| Crystal | Symmetry | Method | Bulk elastic modulus [GPa] |
|---|---|---|---|
| beta-LiSn | I41/amd | r²SCAN | 39 |